Calculated properties

Formula	Space group	Case	Theory	Remark	Result
dissociation of adsorbed cyclo[CH(SiCl)CHCHCHCH] into adsorbed Cp and adsorbed SiCl on Sc/Si-terminated ScSi(010), with axes c < a < b	-	-	harmonic transition-state theory on optB88-vdW//rev-vdW-DF2	the same calculation in rev-vdW-DF2 missed its lab check on barriers; the path may rise further; only an estimate, as no saddle converged	log10 of the rate constant of the forward reaction in s⁻¹ at 200 °C 10.7; log10 of the rate constant of the forward reaction in s⁻¹ at 300 °C 10.9; log10 of the rate constant of the forward reaction in s⁻¹ at 400 °C 10.9
amorphous Ga-Zn-O with Ga:Zn = 1:1	-	Ga atom (bonded to 4 O; 3.59 Å from the defect) at interstitial H (charge -1; as a hydroxyl; nearest metals Ga at 2.5 Å, Zn at 2.6 Å, Zn at 2.7 Å, Ga at 2.7 Å and Ga at 3.6 Å)	r2SCAN meta-GGA	such values missed their lab check; a learned potential made the glass; metals trap two of the electrons; includes a lasting rearrangement of the glass	C_Q(⁷¹Ga) -16.3 MHz; EFG asymmetry parameter η 0.11
one excess Mn atom in hydrogenated a-SiN at 20 at.% H	-	charge: 0, configurational average over supercells	PBEsol on r2SCAN geometries	not checked against measurements; the glass is a bond-switching model; a lower path may be missing; the guest binds to a flaw of the glass in some cells	barrier to diffuse 10 Å from its lowest-energy site 2.48 eV
substitutional hydrogen on an oxygen site, H_O, in amorphous indium tin zinc oxide (In:Sn:Zn = 4:1:1)	-	charge +1, H coordinated by Sn at 1.93 Å and In at 2.13 Å, nearest-neighbour O of H at 2.62 Å	r2SCAN meta-GGA	a learned potential made the glass; this method's wavenumbers just missed their lab check	ω_max of H (harmonic) 1237 cm^-1; net atomic charge of H from Bader analysis -0.50 e
Ir	Fm-3m	randomly placed Ge atoms on Ir sites, 12.0 per 100 lattice sites, atoms at rest, averaged over directions	PBEsol + Kubo-Greenwood	-	ρ_0 55.8 micro-ohm cm; specific residual resistivity of the defects ρ_0/c 4.6 μΩ cm per % of sites
antiferrodistortive TiSrO3	-	V(Ti) center, spin-polarized, total moment 0 μB at charge state -2 and 1 μB at charge state -3, not the lowest-energy structure but a metastable one at charge state -2	r2SCAN meta-GGA	one charge is never the lowest (negative U); depends on the cell's size; may include a distortion of the host itself; this method missed its lab check	(3-/2-) level relative to the valence band maximum 0.56 eV; (3-/2-) level's depth below the conduction band minimum 1.74 eV
gaseous SiCpCl2	-	name: dichloro(cyclopentadienyl)silicon	binary-encounter-Bethe (BEB) theory on Hartree-Fock orbitals with an ωB97M-V threshold	this method missed its lab check	maximum of the total ionization cross section σ_ion(E) for electron collisions 19.4 Å²
a rearranged form of amorphous SiO2 with free OH, after adsorbing 1.4 HCl per nm²	-	1.45 nm² cell	r2SCAN+rVV10	a rebuilt layer, which a real surface needn't reach; from a provisional projection; one patch of a glass that a learned potential made	mean ICOHP per Cl-Si bond, added Cl with 1 Si neighbors -8.35 eV; mean chlorine–silicon bond order (ICOBI) for added chlorine bound to 1 Si 0.92